r2SCAN gives CaBiOsO6 in P-31c an energy of formation of -1.64 eV/atom.